First-principles data

compound & symmetry & functional & remark & formation enthalpy [eV/atom] \\
\hline
Na2CuAs & Cmcm & r2SCAN+D3(BJ) & - & -0.47 \\
cubic CoMgSb & F$\bar{4}$3m & GGA-PBEsol & - & -0.19 \\
orthorhombic AgMoRh & Imm2 & GGA-PBEsol & - & 0.16 \\
Cs2Na3H5 & C2/m & optB86b-vdW & - & -0.25 \\
tetragonal GaNa$_{2}$S$_{4}$Sc & I$\bar{4}$ & r²SCAN & - & -1.47 \\
orthorhombic ordered Sn$_{0.125}$Ge$_{0.125}$Si$_{0.75}$ & Amm2 & HSE06 & doubtful: it includes the strain energy of another functional's geometry & 0.08 \\
TiTa2Ru3 & P4/mmm & LDA & doubtful: it includes the strain energy of another functional's geometry & -0.41 \\
tetragonal In$_{3}$OsSc$_{2}$ & P4/mmm & r2SCAN+SOC & - & -0.35 \\